Relaxed structures from a DFT study of Sb on Bi's site in free-standing monolayer BiOCl

They can include metastable forms and reference structures, such as a clean host or a free molecule. Learned potentials proposed many of the starting structures, and made any amorphous part.

A slab (Bi49Cl50O50Sb, charge -1, net moment 1 μB), relaxed in r2SCAN+rVV10:
150
Lattice="19.2536 0 0 0 19.2536 0 0 0 21" pbc="T T F"
Cl 3.826 -0.002 7.848
Cl 7.702 -0.001 7.848
Cl 11.551 -0.001 7.848
Cl 15.426 -0.002 7.848
Cl 0 3.827 7.848
Cl 3.839 3.839 7.843
Cl 7.701 3.846 7.848
Cl 11.551 3.846 7.848
Cl 15.414 3.839 7.843
Cl 0 7.702 7.849
Cl 3.846 7.702 7.849
Cl 15.407 7.702 7.849
Cl 0 11.55 7.849
Cl 3.846 11.551 7.849
Cl 15.407 11.551 7.849
Cl 0 15.424 7.848
Cl 3.839 15.412 7.843
Cl 7.702 15.407 7.848
Cl 11.551 15.406 7.848
Cl 15.414 15.413 7.842
Cl 0 19.251 7.821
Cl 7.699 7.699 7.85
Cl 11.554 7.699 7.85
Cl 7.699 11.553 7.85
Cl 11.554 11.553 7.85
Bi 1.94 1.94 9.221
Bi 17.316 1.939 9.221
Bi 9.627 5.775 9.248
Bi 5.774 9.627 9.249
Bi 9.627 9.627 9.248
Bi 13.481 9.627 9.248
Bi 9.628 13.479 9.248
Bi 1.94 17.317 9.221
Bi 17.316 17.316 9.221
Bi 5.781 1.921 9.258
Bi 9.628 1.923 9.251
Bi 13.474 1.922 9.257
Bi 1.922 5.78 9.258
Bi 5.771 5.771 9.253
Bi 13.484 5.771 9.253
Bi 17.333 5.78 9.258
Bi 1.923 9.628 9.252
Bi 17.331 9.628 9.252
Bi 1.921 13.475 9.258
Bi 5.77 13.483 9.253
Bi 13.485 13.483 9.253
Bi 17.334 13.476 9.258
Bi 5.781 17.332 9.258
Bi 9.628 17.329 9.251
Bi 13.475 17.332 9.257
O 1.866 -0.001 10.509
O 5.772 -0.001 10.524
O 9.627 -0.001 10.516
O 13.482 -0.001 10.523
O 17.387 0 10.51
O 0 1.865 10.509
O 3.838 1.912 10.503
O 7.702 1.921 10.514
O 11.553 1.921 10.514
O 15.415 1.912 10.503
O 1.913 3.838 10.503
O 5.777 3.842 10.507
O 9.627 3.85 10.513
O 13.477 3.842 10.507
O 17.342 3.837 10.503
O 0 5.771 10.525
O 3.842 5.777 10.508
O 7.699 5.774 10.511
O 11.555 5.774 10.511
O 15.412 5.777 10.507
O 1.922 7.702 10.515
O 5.774 7.699 10.512
O 9.627 7.7 10.511
O 13.48 7.699 10.511
O 17.332 7.701 10.515
O 0 9.627 10.517
O 3.85 9.627 10.515
O 7.7 9.627 10.511
O 11.554 9.627 10.511
O 15.404 9.627 10.514
O 1.922 11.552 10.516
O 5.774 11.555 10.512
O 9.627 11.554 10.511
O 13.48 11.555 10.511
O 17.332 11.552 10.515
O 0 13.482 10.525
O 3.842 13.477 10.508
O 7.699 13.479 10.511
O 11.555 13.479 10.511
O 15.412 13.477 10.508
O 1.912 15.416 10.503
O 5.777 15.411 10.507
O 9.627 15.403 10.514
O 13.477 15.411 10.507
O 17.342 15.416 10.503
O 3.838 17.341 10.503
O 7.702 17.331 10.514
O 11.553 17.331 10.514
O 15.416 17.34 10.503
O 0 17.389 10.509
Sb 0.001 0 11.573
Bi 3.828 0.001 11.79
Bi 7.701 -0.001 11.78
Bi 11.554 -0.001 11.779
Bi 15.427 0.001 11.79
Bi 0.001 3.827 11.79
Bi 3.835 3.834 11.785
Bi 15.42 3.834 11.785
Bi 7.7 3.852 11.773
Bi 11.556 3.852 11.773
Bi 0 7.7 11.781
Bi 3.852 7.699 11.774
Bi 7.701 7.701 11.774
Bi 11.553 7.701 11.774
Bi 15.402 7.699 11.774
Bi 0 11.555 11.781
Bi 3.852 11.556 11.774
Bi 7.701 11.552 11.774
Bi 11.554 11.553 11.774
Bi 15.403 11.556 11.774
Bi 0.001 15.429 11.791
Bi 3.835 15.42 11.785
Bi 7.699 15.401 11.773
Bi 11.556 15.401 11.773
Bi 15.42 15.421 11.785
Cl 5.759 1.917 13.17
Cl 9.626 1.926 13.178
Cl 13.494 1.917 13.17
Cl 1.993 1.993 13.173
Cl 17.259 1.992 13.173
Cl 1.918 5.758 13.171
Cl 5.775 5.774 13.174
Cl 9.627 5.775 13.173
Cl 13.478 5.774 13.173
Cl 17.335 5.759 13.171
Cl 1.927 9.626 13.179
Cl 5.776 9.626 13.174
Cl 9.627 9.626 13.174
Cl 13.477 9.626 13.174
Cl 17.326 9.626 13.179
Cl 1.918 13.493 13.171
Cl 5.775 13.478 13.174
Cl 9.627 13.478 13.174
Cl 13.477 13.478 13.174
Cl 17.335 13.492 13.171
Cl 1.993 17.258 13.173
Cl 5.759 17.335 13.171
Cl 9.626 17.327 13.178
Cl 13.493 17.334 13.17
Cl 17.26 17.259 13.173

A slab (Bi49Cl50O50Sb, charge -2), relaxed in r2SCAN+rVV10:
150
Lattice="19.2536 0 0 0 19.2536 0 0 0 21" pbc="T T F"
Cl 0.022 11.523 7.52
Cl 3.886 11.519 7.526
Cl 7.706 11.515 7.532
Cl 11.52 11.523 7.525
Cl 15.38 11.524 7.515
Cl 0.031 15.295 7.46
Cl 15.362 15.309 7.477
Cl 3.908 15.386 7.547
Cl 11.505 15.398 7.549
Cl 0.034 0.03 7.597
Cl 7.706 0.043 7.605
Cl 3.876 0.099 7.559
Cl 11.522 0.077 7.565
Cl 15.399 0.056 7.607
Cl 3.814 3.829 7.627
Cl 7.704 3.847 7.607
Cl 11.575 3.839 7.619
Cl 15.461 3.845 7.634
Cl 0.004 7.696 7.563
Cl 3.853 7.664 7.571
Cl 7.702 7.655 7.568
Cl 11.548 7.662 7.568
Cl 15.399 7.695 7.562
Cl 7.708 15.427 7.552
Cl 19.201 3.842 7.652
Bi 17.33 9.648 8.944
Bi 1.952 13.491 8.934
Bi 13.458 13.494 8.93
Bi 17.33 13.476 8.919
Bi 17.341 17.258 8.931
Bi 5.762 1.917 9.041
Bi 9.641 1.917 9.034
Bi 17.308 2.008 9.033
Bi 1.916 5.756 9.042
Bi 5.769 5.752 9.018
Bi 9.626 5.758 9.011
Bi 13.483 5.763 9.033
Bi 17.334 5.819 9.029
Bi 1.939 9.627 8.956
Bi 5.784 9.614 8.963
Bi 9.621 9.615 8.962
Bi 13.465 9.629 8.953
Bi 5.786 13.486 8.951
Bi 9.621 13.486 8.951
Bi 5.764 17.341 9.006
Bi 9.642 17.342 8.997
Bi 1.875 17.374 9.005
Bi 13.536 17.378 9.019
Bi 1.926 1.875 9.101
Bi 13.488 1.89 9.094
O 19.243 17.164 10.121
O 1.943 7.722 10.246
O 5.774 7.689 10.25
O 9.63 7.69 10.248
O 13.458 7.719 10.241
O 17.328 7.765 10.244
O 3.868 9.623 10.222
O 7.704 9.602 10.226
O 11.538 9.621 10.222
O 0.011 9.656 10.198
O 15.391 9.655 10.195
O 5.798 11.534 10.208
O 9.613 11.536 10.206
O 13.447 11.55 10.203
O 1.953 11.551 10.206
O 17.33 11.562 10.203
O 0.024 13.469 10.173
O 3.887 13.454 10.203
O 7.707 13.466 10.227
O 11.523 13.463 10.208
O 15.378 13.457 10.168
O 17.321 15.336 10.207
O 1.977 15.365 10.225
O 5.807 15.399 10.215
O 9.609 15.402 10.218
O 13.435 15.376 10.216
O 15.425 17.215 10.172
O 17.358 19.122 10.16
O 2.04 19.234 10.195
O 13.383 19.249 10.213
O 5.756 0.005 10.286
O 9.646 0.004 10.281
O 7.704 1.927 10.294
O 3.842 1.958 10.309
O 11.559 1.956 10.309
O 1.891 3.86 10.331
O 5.776 3.857 10.3
O 9.633 3.861 10.3
O 13.496 3.866 10.321
O 17.331 3.92 10.322
O 3.838 5.772 10.28
O 7.701 5.772 10.266
O 11.56 5.771 10.278
O 15.408 5.837 10.28
O 19.248 5.841 10.289
O 3.873 17.301 10.273
O 7.702 17.347 10.253
O 11.542 17.31 10.266
O 15.502 1.946 10.404
O 19.113 1.915 10.474
Bi 0.024 15.426 11.443
Bi 3.853 7.717 11.51
Bi 7.702 7.699 11.513
Bi 11.55 7.721 11.511
Bi 0.001 7.767 11.513
Bi 15.402 7.764 11.509
Bi 0.009 11.589 11.46
Bi 3.862 11.561 11.472
Bi 7.704 11.55 11.481
Bi 11.545 11.56 11.473
Bi 15.395 11.587 11.458
Bi 3.848 15.396 11.512
Bi 7.703 15.399 11.494
Bi 11.557 15.395 11.5
Bi 15.393 15.414 11.451
Bi 3.759 19.204 11.542
Bi 7.696 19.248 11.538
Bi 11.617 19.216 11.531
Bi 3.828 3.842 11.574
Bi 7.696 3.843 11.557
Bi 11.557 3.858 11.555
Bi 15.429 3.925 11.626
Sb 18.732 0.25 11.717
Bi 19.228 3.926 11.653
Bi 15.769 0.153 11.787
Cl 17.327 6.036 12.927
Cl 5.789 9.623 12.915
Cl 9.622 9.622 12.915
Cl 1.946 9.662 12.91
Cl 13.456 9.658 12.909
Cl 17.327 9.694 12.894
Cl 1.965 13.427 12.894
Cl 5.814 13.437 12.909
Cl 9.605 13.445 12.907
Cl 13.439 13.427 12.894
Cl 17.324 13.415 12.874
Cl 2.042 17.182 12.911
Cl 13.406 17.22 12.919
Cl 5.809 17.292 12.931
Cl 9.608 17.296 12.927
Cl 9.619 1.948 12.96
Cl 13.56 1.943 12.97
Cl 1.926 2.017 12.964
Cl 5.792 1.954 12.958
Cl 5.788 5.808 12.952
Cl 9.626 5.804 12.951
Cl 13.484 5.85 12.967
Cl 1.921 5.854 12.972
Cl 17.274 17.129 12.95
Cl 17.323 2.798 13.54

A slab (Bi49Cl50O50Sb, charge -2, net moment 2 μB), relaxed in r2SCAN+rVV10:
150
Lattice="19.2536 0 0 0 19.2536 0 0 0 21" pbc="T T F"
Cl 15.318 0.003 7.732
Cl 7.732 3.852 7.725
Cl 19.251 3.936 7.733
Cl 3.851 7.731 7.726
Cl 7.72 7.72 7.712
Cl 11.562 7.694 7.721
Cl 11.536 11.535 7.712
Cl 15.404 11.523 7.726
Cl 7.694 11.56 7.721
Cl 0.004 15.318 7.732
Cl 11.523 15.403 7.725
Cl 3.938 19.251 7.732
Cl 0.001 0 7.801
Cl 11.552 0.005 7.763
Cl 11.571 3.846 7.752
Cl 3.896 3.895 7.759
Cl 15.385 3.868 7.786
Cl 15.409 7.684 7.753
Cl 19.249 7.702 7.764
Cl 0.005 11.552 7.764
Cl 3.846 11.57 7.753
Cl 3.87 15.386 7.786
Cl 7.685 15.408 7.752
Cl 15.36 15.36 7.759
Cl 7.703 19.25 7.763
Bi 5.788 5.787 9.136
Bi 9.638 5.776 9.145
Bi 5.778 9.637 9.145
Bi 9.628 9.627 9.133
Bi 13.478 9.617 9.145
Bi 9.618 13.478 9.145
Bi 13.468 13.467 9.136
Bi 5.76 1.943 9.167
Bi 9.638 1.917 9.162
Bi 13.526 1.909 9.185
Bi 17.347 5.73 9.186
Bi 1.945 5.76 9.167
Bi 13.487 5.768 9.16
Bi 1.919 9.638 9.163
Bi 17.337 9.618 9.163
Bi 1.909 13.525 9.186
Bi 5.769 13.486 9.16
Bi 17.312 13.495 9.167
Bi 5.73 17.345 9.185
Bi 9.618 17.337 9.162
Bi 13.495 17.311 9.167
Bi 1.881 1.881 9.259
Bi 17.395 1.862 9.283
Bi 1.861 17.394 9.282
Bi 17.374 17.375 9.258
O 2.067 0.021 10.409
O 5.758 0.012 10.442
O 9.628 0 10.429
O 7.711 1.923 10.423
O 11.559 1.921 10.432
O 0.022 2.066 10.41
O 5.836 3.884 10.389
O 9.636 3.851 10.406
O 13.478 3.865 10.446
O 0.013 5.756 10.443
O 3.885 5.835 10.389
O 7.727 5.801 10.405
O 11.55 5.779 10.417
O 15.389 5.777 10.447
O 1.923 7.71 10.423
O 5.801 7.726 10.405
O 9.636 7.709 10.396
O 13.476 7.705 10.417
O 17.334 7.695 10.433
O 0.001 9.627 10.43
O 3.852 9.636 10.406
O 7.71 9.635 10.396
O 11.546 9.619 10.396
O 15.404 9.618 10.407
O 5.779 11.549 10.417
O 9.619 11.545 10.396
O 13.455 11.528 10.405
O 17.332 11.545 10.423
O 1.922 11.559 10.433
O 15.371 13.419 10.389
O 3.867 13.477 10.446
O 7.706 13.475 10.417
O 11.529 13.454 10.405
O 19.243 13.498 10.443
O 5.778 15.388 10.446
O 9.619 15.403 10.406
O 13.419 15.37 10.389
O 19.234 17.188 10.41
O 7.696 17.333 10.432
O 11.545 17.332 10.423
O 13.498 19.242 10.442
O 17.188 19.234 10.41
O 15.389 1.949 10.505
O 3.894 1.98 10.481
O 1.981 3.893 10.481
O 17.306 3.865 10.505
O 1.95 15.389 10.505
O 17.275 15.362 10.481
O 3.867 17.305 10.504
O 15.361 17.274 10.48
Bi 3.819 0.038 11.696
Bi 7.693 0.007 11.692
Bi 0.039 3.819 11.696
Bi 11.552 3.843 11.688
Bi 3.884 3.883 11.73
Bi 7.709 3.859 11.667
Bi 15.383 3.873 11.714
Bi 0.009 7.693 11.692
Bi 3.861 7.708 11.668
Bi 7.711 7.709 11.666
Bi 11.553 7.702 11.671
Bi 15.412 7.703 11.689
Bi 11.545 11.545 11.666
Bi 15.395 11.547 11.668
Bi 3.844 11.551 11.689
Bi 7.703 11.552 11.671
Bi 19.247 11.562 11.693
Bi 3.873 15.382 11.714
Bi 7.703 15.411 11.688
Bi 11.547 15.395 11.667
Bi 15.372 15.372 11.73
Bi 19.216 15.437 11.696
Bi 11.563 19.247 11.692
Bi 15.436 19.216 11.696
Cl 9.634 1.928 13.098
Cl 13.421 1.944 13.131
Cl 5.865 1.984 13.11
Cl 5.843 5.842 13.107
Cl 9.64 5.795 13.094
Cl 13.453 5.802 13.113
Cl 17.309 5.832 13.131
Cl 1.984 5.865 13.11
Cl 1.928 9.634 13.099
Cl 5.795 9.639 13.094
Cl 9.628 9.627 13.092
Cl 13.461 9.615 13.094
Cl 17.327 9.62 13.099
Cl 1.947 13.422 13.131
Cl 13.413 13.412 13.107
Cl 17.272 13.39 13.11
Cl 5.803 13.452 13.113
Cl 9.616 13.459 13.094
Cl 5.834 17.308 13.131
Cl 9.62 17.326 13.098
Cl 13.389 17.271 13.109
Sb -0.001 0.002 13.288
Cl 17.322 1.931 13.274
Cl 2.255 2.254 13.272
Cl 17 17.001 13.271
Cl 1.928 17.327 13.269

A slab (Bi49Cl50O50Sb, charge -2), relaxed in HSE06:
150
Lattice="19.2772 0 0 0 19.2772 0 0 0 21" pbc="T T F"
Cl 0.032 15.304 7.449
Cl 3.856 0.143 7.544
Cl 0.019 11.537 7.511
Cl 3.892 11.53 7.513
Cl 7.714 11.519 7.517
Cl 11.532 11.53 7.512
Cl 15.403 11.536 7.506
Cl 15.382 15.311 7.46
Cl 3.922 15.394 7.534
Cl 7.715 15.45 7.538
Cl 11.503 15.405 7.533
Cl 0.053 0.007 7.598
Cl 15.398 0.036 7.608
Cl 7.715 0.052 7.595
Cl 11.535 0.098 7.553
Cl 3.805 3.823 7.616
Cl 11.599 3.84 7.615
Cl 15.494 3.84 7.635
Cl 7.717 3.85 7.596
Cl 0 7.708 7.552
Cl 3.856 7.672 7.558
Cl 7.713 7.659 7.556
Cl 11.566 7.666 7.559
Cl 15.419 7.706 7.553
Cl 19.209 3.837 7.653
Bi 17.351 9.664 8.947
Bi 1.958 13.509 8.937
Bi 13.473 13.511 8.931
Bi 17.351 13.498 8.919
Bi 17.36 17.288 8.948
Bi 5.785 1.923 9.044
Bi 9.658 1.92 9.038
Bi 1.918 5.765 9.05
Bi 5.778 5.763 9.024
Bi 9.639 5.766 9.016
Bi 13.499 5.775 9.043
Bi 17.357 5.836 9.035
Bi 1.941 9.638 8.958
Bi 5.792 9.626 8.963
Bi 9.632 9.627 8.963
Bi 13.484 9.642 8.957
Bi 5.79 13.5 8.951
Bi 9.634 13.498 8.95
Bi 1.864 17.403 9.002
Bi 5.78 17.351 9.015
Bi 9.652 17.355 9
Bi 13.559 17.402 9.012
Bi 1.974 1.87 9.086
Bi 13.497 1.887 9.105
Bi 17.328 2.043 9.061
O 0 17.163 10.106
O 15.428 17.202 10.144
O 1.948 7.733 10.241
O 5.781 7.696 10.244
O 9.645 7.698 10.244
O 13.474 7.731 10.238
O 17.349 7.78 10.243
O 3.873 9.634 10.215
O 7.713 9.609 10.218
O 11.552 9.633 10.216
O 0.012 9.669 10.194
O 15.41 9.671 10.191
O 5.807 11.543 10.2
O 9.622 11.544 10.198
O 1.956 11.566 10.2
O 13.463 11.564 10.197
O 17.353 11.579 10.197
O 0.026 13.49 10.171
O 3.898 13.464 10.194
O 7.715 13.477 10.222
O 11.529 13.471 10.197
O 15.396 13.476 10.161
O 1.986 15.376 10.226
O 5.821 15.417 10.204
O 9.613 15.418 10.207
O 13.441 15.384 10.213
O 17.345 15.355 10.207
O 7.711 17.369 10.246
O 17.374 19.121 10.201
O 2.06 19.258 10.183
O 13.378 19.265 10.199
O 5.765 0.007 10.279
O 9.661 0.005 10.275
O 7.717 1.929 10.292
O 3.851 1.964 10.299
O 11.577 1.963 10.308
O 1.897 3.867 10.328
O 5.788 3.863 10.294
O 9.648 3.867 10.298
O 13.518 3.875 10.328
O 17.349 3.939 10.321
O 3.843 5.781 10.274
O 7.711 5.782 10.26
O 11.577 5.778 10.277
O 15.426 5.852 10.282
O 19.273 5.857 10.284
O 3.889 17.32 10.276
O 11.544 17.326 10.267
O 15.533 1.953 10.425
O 19.098 1.922 10.51
Bi 0.008 11.603 11.447
Bi 15.415 11.604 11.444
Bi 0.027 15.437 11.426
Bi 15.405 15.432 11.434
Bi 7.704 3.848 11.549
Bi 11.567 3.865 11.545
Bi 3.857 7.728 11.497
Bi 7.711 7.709 11.501
Bi 11.564 7.735 11.499
Bi 0 7.778 11.502
Bi 15.424 7.778 11.502
Bi 3.867 11.574 11.457
Bi 7.712 11.563 11.467
Bi 11.56 11.574 11.457
Bi 3.847 15.417 11.504
Bi 7.714 15.408 11.481
Bi 11.573 15.412 11.489
Bi 3.775 19.212 11.526
Bi 11.624 19.224 11.516
Bi 7.707 19.272 11.527
Bi 3.827 3.847 11.562
Bi 15.439 3.945 11.624
Sb 18.729 0.276 11.741
Bi 19.259 3.933 11.653
Bi 15.806 0.182 11.825
Cl 17.347 6.065 12.933
Cl 5.798 9.631 12.913
Cl 9.634 9.629 12.915
Cl 1.95 9.676 12.909
Cl 13.471 9.673 12.909
Cl 17.349 9.712 12.894
Cl 1.975 13.44 12.895
Cl 5.827 13.448 12.907
Cl 13.447 13.437 12.893
Cl 17.345 13.425 12.876
Cl 9.609 13.455 12.906
Cl 2.081 17.19 12.924
Cl 13.388 17.214 12.928
Cl 5.824 17.314 12.932
Cl 9.611 17.315 12.928
Cl 5.812 1.962 12.959
Cl 9.624 1.954 12.964
Cl 13.593 1.961 12.99
Cl 1.932 2.055 12.977
Cl 5.801 5.816 12.953
Cl 9.638 5.813 12.953
Cl 1.931 5.868 12.974
Cl 13.505 5.863 12.974
Cl 17.279 17.167 12.954
Cl 17.377 2.831 13.551

A slab (Bi49Cl50O50Sb, charge -2), relaxed in HSE06:
150
Lattice="19.2772 0 0 0 19.2772 0 0 0 21" pbc="T T F"
Cl 18.683 18.527 7.204
Cl 4.055 0.123 8.218
Cl 0.023 3.722 8.302
Cl 15.393 3.839 8.314
Cl 3.992 4.003 8.341
Cl 15.416 7.692 8.344
Cl 3.863 11.507 8.346
Cl 15.398 11.525 8.345
Cl 19.115 15.202 8.294
Cl 15.344 15.371 8.31
Cl 15.274 19.274 8.308
Cl 7.792 0.021 8.377
Cl 11.521 0.008 8.366
Cl 7.773 3.914 8.375
Cl 11.55 3.874 8.366
Cl 3.867 7.738 8.37
Cl 7.744 7.747 8.371
Cl 11.585 7.712 8.368
Cl 19.248 7.699 8.351
Cl 7.743 11.521 8.365
Cl 11.576 11.544 8.368
Cl 19.223 11.504 8.355
Cl 3.94 15.283 8.354
Cl 7.762 15.382 8.36
Cl 11.535 15.404 8.364
Bi 1.4 18.084 8.805
Bi 1.85 1.704 9.514
Bi 17.222 1.969 9.722
Bi 17.348 13.502 9.743
Bi 17.192 17.31 9.661
Bi 9.607 1.934 9.821
Bi 13.427 1.914 9.789
Bi 5.798 1.968 9.845
Bi 1.977 5.741 9.81
Bi 5.787 5.782 9.8
Bi 9.631 5.794 9.818
Bi 13.476 5.775 9.797
Bi 17.339 5.8 9.773
Bi 1.929 9.646 9.774
Bi 5.797 9.639 9.794
Bi 9.638 9.644 9.805
Bi 13.485 9.638 9.788
Bi 17.341 9.641 9.757
Bi 5.765 13.52 9.764
Bi 9.624 13.494 9.809
Bi 13.481 13.503 9.802
Bi 1.968 13.577 9.751
Bi 9.589 17.35 9.812
Bi 5.741 17.359 9.831
Bi 13.415 17.358 9.795
O 0.008 17.746 10.515
O 19.256 1.757 10.848
O 17.254 0 10.942
O 5.838 0.02 11.042
O 13.443 0.004 11.029
O 15.381 1.944 10.993
O 17.344 3.797 10.972
O 13.466 3.86 11.042
O 3.878 5.818 11.03
O 15.437 5.771 11.02
O 19.234 5.763 11.034
O 1.916 7.689 11.042
O 13.505 7.697 11.047
O 17.335 7.698 11.016
O 3.836 9.642 11.046
O 7.723 9.641 11.05
O 15.408 9.629 11.042
O 19.269 9.619 11.02
O 17.335 11.527 11.029
O 1.904 11.57 11.027
O 13.5 11.561 11.048
O 3.871 13.454 10.986
O 15.41 13.492 11.035
O 19.221 13.472 11.038
O 5.818 15.392 11.012
O 13.452 15.413 11.037
O 17.345 15.47 10.966
O 15.352 17.336 11.009
O 9.627 0.001 11.067
O 2 0.129 11.127
O 4.006 1.949 11.121
O 11.542 1.937 11.072
O 7.731 1.959 11.102
O 5.843 3.916 11.061
O 9.643 3.885 11.07
O 1.929 3.968 11.135
O 7.742 5.832 11.082
O 11.573 5.799 11.064
O 5.785 7.745 11.081
O 9.66 7.733 11.077
O 11.59 9.637 11.062
O 5.778 11.536 11.063
O 9.653 11.55 11.069
O 7.724 13.46 11.061
O 11.56 13.477 11.064
O 1.903 15.295 11.085
O 9.63 15.405 11.057
O 7.702 17.34 11.076
O 11.537 17.346 11.069
O 3.996 17.388 11.116
Sb 0.058 19.254 11.899
Bi 3.768 15.554 12.243
Bi 3.832 0.007 12.297
Bi 7.69 -0.001 12.337
Bi 11.557 -0.001 12.318
Bi 3.814 3.785 12.32
Bi 15.432 3.827 12.292
Bi 0.055 3.865 12.27
Bi 7.705 3.885 12.344
Bi 11.566 3.863 12.319
Bi 0.006 7.692 12.283
Bi 3.867 7.711 12.293
Bi 7.714 7.726 12.328
Bi 11.569 7.718 12.319
Bi 15.42 7.706 12.281
Bi 19.269 11.516 12.265
Bi 3.862 11.585 12.252
Bi 7.699 11.576 12.317
Bi 11.562 11.564 12.317
Bi 15.418 11.567 12.273
Bi 0.077 15.285 12.273
Bi 7.671 15.408 12.315
Bi 11.555 15.412 12.314
Bi 15.44 15.445 12.284
Bi 15.476 19.261 12.29
Cl 17.198 17.328 13.648
Cl 17.226 1.934 13.655
Cl 13.493 1.951 13.712
Cl 17.368 5.715 13.691
Cl 13.523 5.778 13.731
Cl 1.874 9.629 13.719
Cl 5.754 9.649 13.742
Cl 13.527 9.628 13.736
Cl 17.347 9.615 13.723
Cl 5.808 13.445 13.723
Cl 13.498 13.489 13.734
Cl 17.377 13.565 13.691
Cl 2.003 17.247 13.687
Cl 9.65 17.337 13.742
Cl 13.475 17.331 13.715
Cl 9.668 1.946 13.756
Cl 5.891 1.989 13.796
Cl 2.004 2.095 13.764
Cl 1.801 5.789 13.761
Cl 9.674 5.825 13.766
Cl 5.813 5.856 13.755
Cl 9.673 9.643 13.759
Cl 9.652 13.462 13.75
Cl 1.716 13.56 13.773
Cl 5.887 17.314 13.787

A slab (Bi49Cl50O50Sb, charge +2), relaxed in HSE06:
150
Lattice="19.2772 0 0 0 19.2772 0 0 0 21" pbc="T T F"
Cl 3.836 3.835 7.843
Cl 7.728 3.84 7.844
Cl 3.841 7.727 7.844
Cl 15.436 11.551 7.844
Cl 11.551 15.436 7.844
Cl 15.44 15.44 7.844
Cl 11.578 0.008 7.866
Cl 15.46 0.004 7.869
Cl 11.599 3.84 7.876
Cl 15.481 3.793 7.859
Cl 19.27 3.815 7.868
Cl 7.719 7.718 7.859
Cl 11.59 7.687 7.861
Cl 15.436 7.678 7.876
Cl 19.267 7.7 7.866
Cl 0.008 11.578 7.866
Cl 3.841 11.599 7.876
Cl 7.688 11.59 7.861
Cl 11.559 11.56 7.858
Cl 7.68 15.436 7.875
Cl 0.006 15.458 7.869
Cl 3.795 15.481 7.859
Cl 3.817 19.268 7.868
Cl 7.701 19.267 7.866
Cl 19.275 19.273 7.854
Bi 9.648 1.929 9.233
Bi 1.959 1.96 9.161
Bi 5.826 1.956 9.217
Bi 17.282 1.996 9.184
Bi 1.956 5.826 9.217
Bi 5.791 5.791 9.225
Bi 9.644 5.786 9.228
Bi 13.479 5.798 9.235
Bi 1.929 9.648 9.233
Bi 5.786 9.644 9.228
Bi 9.639 9.639 9.231
Bi 13.491 9.633 9.228
Bi 17.349 9.629 9.232
Bi 5.798 13.479 9.235
Bi 9.633 13.491 9.228
Bi 13.487 13.487 9.224
Bi 17.322 13.452 9.218
Bi 1.996 17.282 9.184
Bi 9.629 17.349 9.232
Bi 13.452 17.322 9.218
Bi 17.319 17.32 9.161
Bi 13.489 1.905 9.257
Bi 17.373 5.79 9.257
Bi 1.904 13.488 9.257
Bi 5.789 17.374 9.257
O 1.829 0.032 10.507
O 5.781 0.017 10.518
O 9.639 0 10.501
O 0.033 1.828 10.507
O 3.855 1.917 10.472
O 7.719 1.925 10.491
O 11.573 1.922 10.507
O 15.46 1.892 10.513
O 13.521 3.842 10.512
O 17.385 3.817 10.513
O 1.917 3.855 10.472
O 5.811 3.853 10.461
O 9.645 3.856 10.497
O 0.017 5.78 10.518
O 3.854 5.811 10.461
O 7.716 5.788 10.487
O 11.578 5.773 10.496
O 15.435 5.757 10.512
O 1.925 7.719 10.491
O 5.788 7.716 10.487
O 9.646 7.709 10.493
O 13.504 7.699 10.496
O 17.355 7.704 10.506
O 0 9.638 10.501
O 3.856 9.644 10.497
O 7.709 9.646 10.492
O 11.568 9.631 10.492
O 15.421 9.633 10.497
O 1.922 11.572 10.507
O 5.773 11.578 10.496
O 9.631 11.568 10.492
O 13.489 11.561 10.487
O 17.352 11.558 10.491
O 3.842 13.52 10.512
O 7.7 13.504 10.496
O 11.561 13.489 10.487
O 15.423 13.466 10.461
O 19.259 13.496 10.518
O 5.757 15.435 10.512
O 9.633 15.421 10.497
O 13.466 15.423 10.461
O 17.36 15.422 10.473
O 1.893 15.459 10.512
O 3.818 17.384 10.512
O 7.705 17.355 10.506
O 11.558 17.352 10.491
O 15.422 17.36 10.473
O 19.244 17.448 10.508
O 17.449 19.244 10.508
O 13.497 19.259 10.518
Sb 0.001 0 11.33
Bi 7.709 3.873 11.741
Bi 15.382 3.896 11.734
Bi 3.873 7.709 11.741
Bi 15.405 11.568 11.741
Bi 3.896 15.382 11.734
Bi 11.568 15.404 11.741
Bi 7.731 0.007 11.769
Bi 3.914 0.077 11.767
Bi 3.843 3.844 11.765
Bi 0.076 3.915 11.767
Bi 11.549 3.855 11.767
Bi 0.007 7.732 11.769
Bi 7.714 7.714 11.755
Bi 11.561 7.716 11.756
Bi 15.423 7.729 11.767
Bi 3.855 11.549 11.767
Bi 19.271 11.545 11.769
Bi 7.716 11.561 11.756
Bi 11.564 11.564 11.755
Bi 7.728 15.423 11.767
Bi 15.434 15.434 11.765
Bi 19.201 15.363 11.768
Bi 15.363 19.202 11.767
Bi 11.545 19.271 11.769
Cl 5.747 1.91 13.124
Cl 9.65 1.925 13.137
Cl 13.542 1.881 13.145
Cl 1.912 5.745 13.124
Cl 13.538 5.739 13.133
Cl 17.394 5.735 13.145
Cl 5.793 5.792 13.12
Cl 9.653 5.774 13.125
Cl 9.639 9.639 13.126
Cl 13.502 9.626 13.126
Cl 17.351 9.628 13.137
Cl 1.926 9.65 13.137
Cl 5.775 9.652 13.125
Cl 1.883 13.542 13.145
Cl 5.74 13.538 13.133
Cl 9.626 13.503 13.125
Cl 13.485 13.485 13.12
Cl 17.365 13.531 13.124
Cl 5.737 17.393 13.144
Cl 9.628 17.351 13.137
Cl 13.531 17.364 13.124
Cl 18.126 1.151 13.157
Cl 2.126 2.123 13.151
Cl 17.154 17.151 13.152
Cl 1.156 18.121 13.155
